| crystal | case | functional | remark | result |
|---|---|---|---|---|
| a free-standing (101) film of 5 cation layers cut from tetragonal (P42/nmc) HfO2 | indexed on a 3.6 × 3.6 × 5.2 Å cell, with 4 × (O added as a peroxide) on each face per 45 Å² cell | r2SCAN+rVV10 | not checked against measurements | parent-crystal ΔE vs. bulk monoclinic (P21/c) 127.8 meV per cation |
| an isolated pair of neutral Zr and Au atoms | lowest electronic state found, relative to the separate atoms | scalar-relativistic PBE0 | not checked against measurements | interaction energy at a separation of 1.4 Å 40.08 eV; interaction energy at a separation of 1.5 Å 25.18 eV; interaction energy at a separation of 1.6 Å 15.53 eV; interaction energy at a separation of 1.8 Å 4.989 eV; interaction energy at a separation of 2 Å 0.253 eV; interaction energy at a separation of 2.2 Å -1.854 eV |
| amorphous phase of Si3N4 | one He atom, passing through a ring of 4 Si and 4 N at one periodic cell's bottleneck, centred 1.75 Å from the nearest atom of the undisturbed structure, closest contact 1.98 Å between He of the gas and N of the glass | r2SCAN+rVV10 | a learned potential made the glass | jump length across the barrier 6.5 Å; largest net host-atom displacement for the hop across the barrier 0.2 Å; single-hop migration barrier from the shallower site (coarser settings) 1.29 eV; diffusion barrier of that individual hop from its more stable site, with coarser settings 1.61 eV |
| pristine Si(001)(2×1) | band of the bend of SiH bonded to two Si and Sn (the lower in wavenumber of 2 such; one mode per cell) at the reacting site after the step SiH4(g) → SiH3* + H* (at the two atoms of one dimer (bare Si and bare Sn)), 2.4 nm² supercell | PBEsol | the product may have lower forms | harmonic wavenumber 543 cm-1 |
| amorphous In-Zn-O with In:Zn = 1:2 | O atom (bonded to 4 Zn; 3.18 Å from the defect) at an O vacancy holding two H (charge +2; as one H on metal and a hydroxyl; the missing O was bonded to 2 In and 2 Zn; nearest metals Zn at 1.9 Å, In at 2.0 Å, In at 2.3 Å, Zn at 3.0 Å and Zn at 3.5 Å) | HSE06 on r2SCAN geometries | such values missed their lab check; a learned potential made the glass; the sign means little, as η is near 1 | ¹⁷O quadrupole coupling constant (C_Q) 1.89 MHz |
| [Ir(OH)6]³⁻ in aqueous solution | octahedral, S = 0 | B3LYP-D4/C-PCM with no outer waters | - | maximum harmonic frequency ω_max 3766 cm-1 |
| a-InGaZnO4 (low density, 4.75 g/cc) | O atom (bonded to 1 In and 2 Ga; 2.97 Å from the defect) at an O vacancy (charge +2; the missing O was bonded to 2 In and 1 Ga; nearest metals In at 1.9 Å, In at 2.5 Å, Ga at 2.7 Å, Ga at 3.4 Å and In at 3.8 Å) | r2SCAN | such values missed their lab check; a learned potential made the glass | ¹⁷O quadrupole coupling constant (C_Q) 4.79 MHz; EFG asymmetry parameter η 0.75 |
| silver substituted for nickel at the (110) twin boundary in MnP-structured NiSi | GB solute coverage = 1.47 atoms nm⁻² | PBEsol + Landauer transport | the same calculation in r2SCAN missed its lab check on pure metals' clean boundaries; may not be converged | excess specific resistance relative to the clean boundary 0.030 fΩ m²; areal resistance 1.18 fΩ m²; electron reflection coefficient R (mean) 42.1 %; Landauer–Büttiker conductance per unit area 0.3571 ×10¹⁵ S/m² |